Computed values

When KYF4 (potassium yttrium tetrafluoride) (space group #141) is calculated with optB86b-vdW, the magnetic moment is 0.00 Bohr magnetons per atom.
When Sc2MgAlC4 (space group #71) is calculated with r2SCAN, the magnetic moment is 0.00 Bohr magnetons per atom.
When Au2WSe4 (space group #121) is calculated with HSE06+D3, the formation enthalpy is -0.07 eV atom⁻¹.
When Ag2LaLuS4 (space group #4) is calculated with r2SCAN, the average volume per atom is 24.1 Å³/atom.